[PET-OMAD-S (machine-learned potential)] ZnLaAg2 (R-3m): bulk modulus = 63 GPa